DFT results

[r²SCAN+D3(BJ)] HfZrTiTe6 (P3m1): atomic volume = 29.4 A^3/atom